| crystal | space group | system | theory | remark | result | observed |
|---|---|---|---|---|---|---|
| Sc₂Co₃Ga | No. 194 | - | GGA-PBEsol | doubtful: it relaxed to a cell whose proportions differ from the given one's by over 8% | lowest optical phonon at the zone centre (negative if imaginary) 94.40 cm⁻¹ | - |
| A15 V₃Si | No. 223 | Pd substitutional on Si (Pd_Si), 1 of 8 replaced | SCAN | - | density of states within about 0.4 eV of the Fermi level 1.064 states/eV per atom | - |
| Sc₂Rh₅ZnB₂ | No. 127 | Ga substitutional on B (GaB), 1 of 8 replaced | r²SCAN | - | lattice constant a 9.288 Å; lattice constant c 3.100 Å; mean distance from the doped site to its 6 nearest neighbours 2.379 Å; change in volume per atom 2.298 % | - |
| InGaPAs | No. 3 | neutral In-on-As antisite (InAs) (site 2 of 2), supercell size: 24 atoms, reference: pure elements | MS1 | doubtful: it includes the strain energy of another functional's geometry | defect formation energy 2.2 eV | - |
| Ti₃Ru₈Al₅ | No. 107 | neutral vacant Ru site (VRu) (site 1 of 4), supercell size: 32 atoms, reference: pure elements | GGA-PBEsol | - | defect formation energy 1.9 eV | - |
| CsIn₃ | No. 22 | Pb substitutional on In (PbIn) (6-fold site), 1 of 18 replaced | PET-OMAD-S (machine-learned potential) | - | substitution energy 0.2 eV | - |
| fluorite CaF₂ | - | (311) surface, 16.3 Å thick | HISS | - | electron affinity 1.1 eV | - |
| Mg₂PdNi | No. 123 | Co substitutional on Ni (CoNi), doped with 12.5% cobalt | r²SCAN | - | density of states within about 0.4 eV of the Fermi level 0.399 states/eV per atom | - |
| MgZn3SSe3 | Cm | (010) surface, 6.0 Å film | HSE | - | calculated smallest direct gap 3.437 eV | - |
| Au₃Ag₂In₃ | No. 193 | Cd substitutional on Ag (CdAg), 1 of 8 replaced | HSE | - | substitution energy -0.1 eV | - |
| La5Sn2Ge | Pbam | - | PET-OMat-S (machine-learned potential) | - | shear modulus (Hill average) 21.09 GPa; Young's modulus (Hill average) 54.76 GPa; Poisson's ratio (Hill average) 0.298; longitudinal speed of sound in a polycrystal 3.416 km/s; transverse speed of sound in a polycrystal 1.831 km/s; elastic Debye temperature 189.5 K | - |
| CsCeCdSe₃ | No. 63 | - | B3LYP | doubtful | calculated widest gap near the Fermi level 3.364 eV; calculated gap between filled and empty levels 3.364 eV | band gap = 2.4 eV (orthorhombic) |
| La4Ni3O8 | Fmmm | Cl substituting for O (site 1 of 3), 1 in 16 | HISS | doubtful: the cells may be in different spin or electronic states, so their differences needn't come from the stated change | net spin moment of the cell 5 μB | - |
| GaAl3N2Sb2 | Cmm2 | Se substituting for Sb, 1 in 8 | GGA-PBEsol | - | density of states within about 0.4 eV of the Fermi level 0.228 states/eV per atom | - |
| Ba₂NdCu₂NbO₈ | No. 123 | K substitutional on Ba (KBa), 1 of 4 replaced | HSE | - | net spin moment of the cell 9 μB; largest spin moment on one atom 2.912 μB | - |
| Mg₇Sn | No. 139 | (100) surface, 4.5 Å thick | r²SCAN | - | calculated band gap 0.0 eV | - |
| MgLaNiAl | - | (110) film, about 8 Å thick (on the ordered crystal's own axes), with In for the outermost Al | GGA-PBEsol | - | mean distance to the nearest neighbour 2.525 Å; height between the outermost atoms 7.054 Å; distance from a replaced site to the nearest atom of the rest of the film 2.583 Å | - |
| SrZnSi | No. 194 | (112̄0) surface, 8.5 Å thick | GGA-PBEsol | - | calculated band gap 0.4 eV | - |
| Ca₂NiCuSn₄ | No. 38 | (010) surface, 10.9 Å thick | HSE | - | calculated band gap 0.0 eV | - |
| MgGeSbAs | No. 24 | - | GGA-PBEsol | - | volume 28 Å³/atom | - |
| Si₇C₅Ge₂ | No. 44 | - | HSE | - | density of states within about 0.4 eV of the Fermi level 0.104 states/eV per atom | - |
| Ir₃Zn₂Ga | No. 65 | (010) surface, 12.7 Å thick | DFT-LDA | - | work function 5.2 eV | - |
| Ga₆P₄SbAs | No. 21 | neutral P-on-Ga antisite (PGa) (next to 4 P), supercell size: 48 atoms, reference: pure elements | r²SCAN | - | defect formation energy 3.0 eV | - |
| scheelite-type BaMoO₄ | - | Na substitutional on Ba (NaBa), 1 of 4 replaced | mBJ | - | net spin moment of the cell 1 μB; largest spin moment on one atom 0.378 μB | - |
| Co₅GaAl₄ | No. 123 | - | PET-OMat-S (machine-learned potential) | - | shear modulus (Hill average) 92.40 GPa; Young's modulus (Hill average) 235.7 GPa; elastic constant C11 246.0 GPa; elastic constant C12 139.4 GPa; elastic constant C13 138.8 GPa; elastic constant C33 247.6 GPa | - |
| ZrICl | No. 12 | two-dimensional structure, 2-layer stack | PET-OMAD-S+D3(BJ) (machine-learned potential) | - | cleavage energy 0.5 J/m2 | - |
| BaCuCrTe₃ | No. 11 | neutral native Te interstitial (Teᵢ), 24-site supercell | r²SCAN | - | net spin moment of the cell 12 μB; largest spin moment on one atom 3.362 μB | - |
| ScIn₂Ga₂N₅ | No. 8 | - | PET-MAD-S 1.6+D3(BJ) (machine-learned potential) | - | shear modulus (Hill average) 67.17 GPa; Young's modulus (Hill average) 176.4 GPa; Poisson's ratio (Hill average) 0.313; longitudinal speed of sound in a polycrystal 6.428 km/s; transverse speed of sound in a polycrystal 3.354 km/s; elastic Debye temperature 469.7 K | - |
| HfZrGe₂ | No. 166 | - | r2SCAN+SOC | - | density of states within about 0.4 eV of the Fermi level 0.212 states/eV per atom | - |
| La₆Co₂N | No. 12 | (110) surface, 11.2 Å thick | r2SCAN+rVV10+SOC | - | density of states within about 0.2 eV of the Fermi level 0.955 states/eV per atom | - |
| CaMgSc₄O₈ | No. 160 | Zr substitutional on Sc (ZrSc) (4-fold site), 1 of 16 replaced | MS1 | doubtful: it includes the strain energy of another functional's geometry | substitution energy 2.0 eV | - |
| Co₄NiCu | No. 174 | - | r²SCAN | - | density of states within about 0.4 eV of the Fermi level 0.802 states/eV per atom; spin polarisation near the Fermi level -65.44 %; largest spin moment on one atom 1.978 μB | - |